Simulation summary

Compound & Space group & Method & Static dielectric constant & lab value \\
\hline
Ca8Si19O40F12 & P1 & DFT (r2SCAN) & 5.2 & - \\
sulvanite-type Cu3TaS4 & P-43m & r2SCAN+rVV10 & 6.3 & - \\
AuCuH2Se2 & P2/c & r2SCAN+D4 & 7.7 & - \\
double perovskite InBa2SbO6 & - & DFT (r2SCAN) & 18.2 & InBa2SbO6 (tetragonal): static permittivity 15.2 (at 1 MHz) \\
TiZrGeO6 & P312 & DFT (r2SCAN) & 44.7 & - \\
SrAl2O(BO3)2 & R32 & DFT (r2SCAN) & 5.3 & - \\
HgO2 & Pbca & r2SCAN+D4 & 9.3 & - \\
ThHfCN4 & Cmcm & DFT (r2SCAN) & 25.8 & - \\